First-principles data

- LiZn2ScS4 (P3m1, no. 156): the RPA on formation and cohesion (on r2SCAN's orbitals) RPA formation energy -1.50 eV per atom, E_coh (RPA) 3.81 eV per atom
- SrY2BiSe6 (P2_1/c, no. 14): r²SCAN cell volume per atom 26.9 Å^3/atom
- Na2Cd2OTe2 (P63/mmc): r²SCAN magnetization M 0.00 μ_B/atom
- HfMnZn2 (P6_3mc, no. 186): r²SCAN magnetization M 0.00 μ_B/atom
- Sc4Fe3CuSn4 (Pm, no. 6): r²SCAN bulk modulus 83 GPa
- C3H (R-3m): HSE06 computed band gap 4.76 eV
- YFe4Ga8 (I4/mmm, no. 139): r²SCAN E_form -0.24 eV per atom
- CrRu4Ga2Al (I4mm): r²SCAN magnetization M 0.15 μ_B/atom
- Hg3As4O12Cl2 (P-1, no. 2): r2SCAN+rVV10 E_form -1.12 eV per atom
- Ni3FeGaTcO8 (R3m, no. 160): r2SCAN+U magnetization M 0.29 μ_B/atom
- La2BiS (P6_3/mmc, no. 194), (10-11) face: r²SCAN surface energy per unit area 0.75 J/m2
- GeAs2Se5 (P2_1/c, no. 14): r2SCAN+rVV10 cell volume per atom 27.4 Å^3/atom